Computed values

PBEsol predicts that MgAg2GeS4 (space group I-42m, no. 121) has a formation energy of -0.54 eV/atom. PBEsol predicts that AlGa6As7 (space group R3m) has a formation energy of -0.33 eV/atom. LDA predicts that K2Ga2S3Se (space group R3m, no. 160) (remark: doubtful: it includes the strain energy of another functional's geometry) has a formation energy of -0.65 eV/atom. r2SCAN gives Mg2STe (space group R3m, no. 160) a formation energy of -1.29 eV/atom. PET-OMat-S (machine-learned potential) predicts that the Co-Ir-Al compound Co2Ir3Al4 (space group Pmmm, no. 47) has a formation energy of -0.32 eV/atom. MS0 gives Nb3Co4Al (space group P4/mmm) a formation energy of -0.29 eV/atom. HSE06+D3(BJ) gives Cu2TiTe3 (space group P21/m) a formation energy of -0.46 eV/atom. mBEEF predicts that Ti6C5N (space group C2/m, no. 12) (remark: doubtful: it includes the strain energy of another functional's geometry) has a formation energy of -1.13 eV/atom. r2SCAN predicts that the Mg-Nb-Co compound MgNbCo2 (space group Fm-3m, no. 225) has a formation energy of -0.05 eV/atom. SOGGA11 gives Hg4SSeTe2 (space group Ama2) (remark: doubtful: it includes the strain energy of another functional's geometry) a formation energy of -0.21 eV/atom. r2SCAN predicts that the Mo-Ir-Cu compound MoIrCu4 (space group F-43m, no. 216) has a formation energy of 0.11 eV/atom. rVV10 gives C8H4N2O2 (space group P21/c) a formation energy of -0.20 eV/atom.